CsCrN2 in Fd-3m by PBEsol+DMFT at 600 K -> magnetic-ion contribution to the states at the poorer edge of the DMFT gap (0 if there is no gap or a wide band sets it) 0.00 %
CuBiBaF$_{7}$ in P1, no. 1 by DFT (r2SCAN) -> largest local moment 0.75 Bohr magnetons, saturation magnetisation μ_0M_s 0.00 T, lowest energy among non-FM spin configurations, referenced to FM -14 meV per magnetic atom
Pt$_{2}$CoMo in Pmmn, no. 59 by DFT (r2SCAN) -> ΔE$_{f}$ -0.2 eV atom⁻¹
SrGe$_{2}$Si$_{2}$O$_{7}$ in R-3, no. 148 by hybrid DFT (HSE06) -> calculated electronic band gap 4.3 eV